Computed values

HISS predicts that threefold-coordinated Si with back bonds to one Ge, one O and one Si near the interface of HfO₂/SiO₂ on Si-strained Si₀.₅Ge₀.₅(001) (0.4 Å into the Si0.5Ge0.5 from interface 4, the lower (001) face of Si0.5Ge0.5 against SiO2, total charge 0, reaction: Si• + H2O → Si-OH + H) (remark: one path at one site in one model; the molecule starts bonded to another atom; the released atom ends up bonded, not free; not checked against measurements) has an initial-state energy on the reaction path, measured from the bare neutral dangling bond and isolated H₂O of -1.30 eV.
RPBE predicts that the Ga2In≡As• dangling-bond center near the Al₂O₃/In₀.₅Ga₀.₅As(110) interface (1.0 Å into the In0.5Ga0.5As from interface 1, the upper (110) face of In0.5Ga0.5As against Al2O3, total charge 0, reaction: As• + H2O → As-OH + H) (remark: one path at one site in one model; the released atom ends up bonded, not free; an end point may not be fully relaxed; the path dips below its start; not checked against measurements) has an initial-state energy on the reaction path, measured from the bare neutral dangling bond and isolated H₂O of 1.04 eV.
RPBE predicts that a Ga dangling bond (backed by three As) near the interface of HfO2 on GaAs(110) (1.0 Å into the GaAs from interface 2, the lower (110) face of GaAs against HfO2, total charge 0, reaction: Ga• + H2O → Ga-OH + H) (remark: one path at one site in one model; the released atom ends up bonded, not free; the reactants have a lower arrangement; not checked against measurements) has an initial-state energy on the reaction path, measured from the bare neutral dangling bond and isolated H₂O of 0.83 eV.
RPBE gives a Ge dangling bond (backed by three O) near the interface of nitrided GeO2 on Ge(001) (5.1 Å into the amorphous GeO2 from interface 1, total charge 0, reaction: Ge• + H2O → Ge-OH + H) (remark: one path at one site in one model; the released atom ends up bonded, not free; not checked against measurements) an initial-state energy on the reaction path, measured from the bare neutral dangling bond and isolated H₂O of 0.22 eV, a ΔE_TS vs. DB⁰ + H₂O(g) of 1.95 eV and a FS energy referenced to the separated reactants, neutral dangling bond and gas-phase H₂O of 0.56 eV.
r2SCAN+rVV10 gives a threefold-coordinated Ge with two Si and one Ge neighbours and an unpaired dangling bond, near SiO₂ on relaxed Si₀.₇₅Ge₀.₂₅(001) (0.9 Å into the Si0.75Ge0.25 from interface 1, total charge 0, reaction: Ge• + H2O → Ge-OH + H) (remark: one path at one site in one model; the released atom ends up bonded, not free; not checked against measurements) an initial-state energy on the reaction path, measured from the bare neutral dangling bond and isolated H₂O of -0.14 eV, a ΔE_TS vs. DB⁰ + H₂O(g) of 0.68 eV and a FS energy referenced to the separated reactants, neutral dangling bond and gas-phase H₂O of -0.01 eV.